r2SCAN+rVV10 with HSE06 band edges gives a film of rhombohedral thallium bismuth sulfide (01$\bar{1}$2) on tetragonal thorium oxyselenide (001) a valence band offset (TlBiS$_{2}$ relative to ThOSe) of 0.71 eV.

DFT (r2SCAN) gives amorphous Mg0.6P0.4O1.6 on GaN (remark: a learned potential made the glass) a dielectric film density of 2.549 g/cm3 and an ion-clamped dielectric constant of the insulator of 2.292.

r2SCAN with HSE06 band edges gives a tantalum hemicarbide contact on SiGe (001) (remark: this method failed its lab check) an n-type Schottky barrier of 0.48 eV and a p-type Schottky barrier of 0.55 eV.

r2SCAN+rVV10 gives hexagonal molybdenum disulfide (0001) covered by high-temperature barium metasilicate (001) an ideal work of separation of 0.34 J/m2, a shortest interatomic distance across the interface of 2.98 Å and an interface dipole of -0.48 eV.

a dielectric-dependent hybrid with spin–orbit coupling gives a β-AlIn$_{0.5}$Ga$_{0.5}$O$_{3}$/β-Al$_{0.5}$In$_{0.25}$Ga$_{1.25}$O$_{3}$ heterostructure, pseudomorphic on β-In$_{0.25}$Ga$_{1.75}$O$_{3}$(010) (remark: this method failed a lab check: barrier for holes) a valence band offset (β-AlIn$_{0.5}$Ga$_{0.5}$O$_{3}$ relative to β-Al$_{0.5}$In$_{0.25}$Ga$_{1.25}$O$_{3}$) of -0.133 eV.

DFT (r2SCAN) predicts that a MgAu contact on germanium (110) has an areal energy density of the interface of 0.69 J/m2.

r2SCAN+rVV10 gives the interface between iron (110) and dimolybdenum boride (101) (CuAl2 structure) an ideal work of separation of 4.86 J/m2, an interfacial work of adhesion (bounded above by 2γ of the metal) of 4.86 J/m2, an equilibrium wetting angle θ$_{eq}$ of 45 ° and an interfacial distance of 1.71 Å.

r2SCAN with hybrid band edges gives the a-Si$_{0.6}$Hf$_{0.4}$O$_{2}$–germanium interface (remark: a learned potential made the glass; this method failed its lab check) a conduction band offset (Si$_{0.6}$Hf$_{0.4}$O$_{2}$ relative to Ge) of 3.503 eV and a valence band offset (Ge relative to Si$_{0.6}$Hf$_{0.4}$O$_{2}$) of 3.859 eV.

r2SCAN+rVV10 with HSE06 band edges gives I41/amd Mg2NF(001) on I4/mmm Sr2ZnN2(001) a valence band offset (Mg$_{2}$NF relative to Sr$_{2}$ZnN$_{2}$) of -1.84 eV and a conduction band offset (Mg$_{2}$NF relative to Sr$_{2}$ZnN$_{2}$) of 0.21 eV.

DFT (r2SCAN) gives a lanthanum dihydride contact on SiGe (001) an areal energy density of the interface of -0.33 J/m2.

r2SCAN+rVV10 gives ζ-Fe2N-type ditungsten carbide (101) covered by hexagonal magnesium diboride (10$\bar{1}$0) an ideal work of separation of 5.37 J/m2, a shortest interatomic distance across the interface of 1.56 Å and a work function difference (MgB$_{2}$ minus W$_{2}$C) of 0.10 eV.

r2SCAN with HSE06 band edges gives a lanthanum contact on aluminum phosphide (110) (remark: this method failed a lab check: a barrier's change between two contacts on one III–V crystal; this method failed a lab check: a barrier's change between two nitrides or other such compounds on Si or Ge) an n-type Schottky barrier of 0.56 eV and a p-type Schottky barrier of 1.69 eV.